Computed values

At the DFT (r2SCAN) level, GeNb2O6 [C2/c] shows a mass per unit volume of 5.17 g/cm^3.
At the r2SCAN+rVV10 level, AuK5P2 [P6_3/mmc] (remark: elastically unstable) shows a mass per unit volume of 2.98 g/cm^3.
According to r2SCAN+rVV10, GaBiSrS4 [P2_1/m] has a mass per unit volume of 4.83 g/cm^3.
At the r2SCAN+rVV10 level, PdO2 [R-3m] (remark: elastically unstable) shows a mass per unit volume of 5.90 g/cm^3. When PdO2 (rutile, P42/mnm) is measured, the density is 7.44 g/cm³ (powder, pycnometric).